First-principles data

Na4BeGaGe4O12(OH) [P1] / DFT (r2SCAN) / magnetic moment per atom: 0.00 Bohr magnetons per atom
triclinic Sr32Ge8N31H [P1] / r²SCANh / magnetic moment per atom: 0.00 Bohr magnetons per atom